DFT results

crystal & symmetry & system & method & remark & E$_{form}$ [eV] \\
\hline
InAu$_2$Ca & Fm$\bar{3}$m & neutral calcium antisite on the gold site, 32-atom cell, μ$_i$ = μ$_i$(pure element) & SCAN+rVV10 & doubtful: it includes the strain energy of another functional's geometry & -0.09 \\
Au$_2$PtIrBa$_6$ & R3 & neutral gold vacancy (site 1 of 2), 30-atom cell, μ$_i$ = μ$_i$(pure element) & PBEsol & - & 0.86 \\
CeOsSi3 & I4mm & neutral Ce vacancy, 25-atom cell, from the pure elements & rVV10 & doubtful: it includes the strain energy of another functional's geometry & 4.24 \\
Ti4AuAg & P4/mmm & neutral Ag-on-Ti antisite (next to 4 Ag and 8 Ti), 24-atom cell, from the pure elements & r2SCAN & - & 0.95 \\